Si(001)-2×1 with adsorbed H on all spectator sites, band of the Si-H stretch of SiH3 bonded to C (2 modes per cell) at the reacting site after the step Si2H6(g) → SiH3* + SiH3* (at the two atoms of one dimer (bare Si and bare C)), 2.4 nm² surface cell; rev-vdW-DF2 (remark: not checked against measurements; the product may have lower forms); per-cell infrared absorption intensity for light polarized normal to the surface 35 km/mol
low-cristobalite SiO2(101) (single-silanol coverage: 4.9 nm⁻²), band of the skeletal bend at CH bonded to two C and Ru (mixed with the antisymmetric Ru-C stretch of CH bonded to two C and Ru; the higher in wavenumber of 2 such; one mode per cell) at the reacting site after the step Ru(chd)(CO)3 → Ru(chd)(CO)2* + CO (chd = 1,3-cyclohexadiene), 1.6 nm² surface cell; r2SCAN+rVV10 (remark: not checked against measurements; the product may have lower forms); per-cell infrared absorption intensity for light polarized normal to the surface 0.3 km/mol